Sr2Ag (C2/m), Ba substituting for Sr (3-fold site), 1 in 24; r2SCAN+SOC; density of states within about 0.4 eV of the Fermi level: 0.820 states/eV per atom
monoclinic ordered CaMg₅Al₀.₅InGa₀.₅ (C2); LDA (remark: doubtful: it includes the strain energy of another functional's geometry); energy of mixing from CaMg5InGa and CaMg5AlIn in the C2/c structure: 0.534 meV/atom
monoclinic tungsten diarsenide (C2/m), neutral interstitial K atom, As-rich case, periodic cell with 36 atoms; r²SCAN; defect formation energy: 7.9 eV
orthorhombic zinc silicon arsenide (Ama2); HSE (remark: doubtful: it includes the strain energy of another functional's geometry); energy of formation: -0.2 eV/atom; vs lab value: ZnSiAs2 (I-42d): formation enthalpy -92.9 kJ/mol
TiFeP (P-62m), (10-10) surface, 15.3 Å film; r²SCAN (remark: doubtful: the reference from which the result counts may be unsound); surface energy: 2.0 J/m2
monoclinic RhRu₅ (C2/m); HSE; computed band gap: 0.0 eV
hexagonal SnAuSc (P6̄2m); r2SCAN+D3(BJ)+SOC; density of states within about 0.4 eV of the Fermi level: 0.473 states/eV per atom
rhombohedral polonium, (101̄0) surface plane, film 12.4 angstroms in thickness; HSE12; density of states within about 0.2 eV of the Fermi level: 0.222 states/eV per atom
Mg2Zr6Co5Ru3 (Pm); r²SCAN; volume: 16 Å³/atom
L12-ordered CuAu₃, As on the Au site, 1 of 24 replaced; GGA-PBEsol (remark: doubtful); density of states within about 0.4 eV of the Fermi level: 0.323 states/eV per atom
tetragonal Ru₃MnTa₂ (P4/mmm); MS-PBEl; density of states within about 0.4 eV of the Fermi level: 0.505 states/eV per atom; spin polarisation near the Fermi level: 10.97 %; largest spin moment on one atom: 3.856 μB
tetragonal Ni₂PdPtFe₆ (P4mm), (110) surface plane, film 7.5 angstroms in thickness; GGA-PBEsol; net moment: 1.9 μB/atom
trigonal Nb₂Ta₆Ti (P3̄m1), (112̄0) surface plane, film 9.2 angstroms in thickness; GGA-PBEsol; work function: 4.8 eV
tetragonal NiCo₂ (I4₁/amd); PET-OMat-S (machine-learned potential); energy of formation: 0.0 eV/atom
tetragonal ZrRb₂ClBr₅ (I4mm), S on the Cl site, 1 of 4 replaced; GGA-PBEsol; net spin moment of the cell: 1 μB; largest spin moment on one atom: 0.447 μB
Fe7Co (I4/mmm), (100) surface, 5.9 Å film; r²SCAN; mean distance to the nearest neighbour: 2.437 Å; distance between the film's outermost nuclei: 4.103 Å; shortest distance between two atoms: 2.382 Å
ZnSnSSe, Cd on the Zn site in a sheet, 1 of 9 replaced; HSE; computed widest gap near the Fermi level: 2.515 eV; computed gap between filled and empty levels: 2.515 eV
MgSc4AgZn2 (R-3m), (11-20) surface, 9.6 Å film; HSEsol; computed band gap: 0.0 eV
monoclinic PtSn₃S₈ (P2/m), two-dimensional (2D) nanosheet, 1 monolayer; rev-vdW-DF2; electron affinity: 5.0 eV
La2CuAl6Si4 (R-3m), Ca substituting for La, 1 in 8; GGA-PBEsol; substitution energy: 0.6 eV
trigonal Al₂Cu₃Ag (P3m1), (112̄0) surface plane, film 8.2 angstroms in thickness; r²SCAN; density of states within about 0.2 eV of the Fermi level: 0.308 states/eV per atom
monoclinic ferric titanate (C2/c), Ta on the Ti site, 1 of 4 replaced; r²SCAN; lattice constant a: 10.15 Å; lattice constant b: 5.035 Å; lattice constant c: 7.074 Å; mean distance from the doped site to its 6 nearest neighbours: 1.988 Å; change in volume per atom: 1.647 %
trigonal ordered Sr₀.₅Ca₀.₅ZnSi (P3̄m1), (112̄0) surface plane, film 8.4 angstroms in thickness; r²SCAN; mean distance to the nearest neighbour: 2.607 Å; distance between the film's outermost nuclei: 6.516 Å; shortest distance between two atoms: 2.325 Å
Ni₅Fe₄, (100) thin film, ≈11-Å-thick layer, film plane {110} in the underlying cubic frame, outermost Fe exchanged for Ru; HISS (remark: doubtful: the cells may be in different spin or electronic states, so their differences needn't come from the stated change); work function: 4.4 eV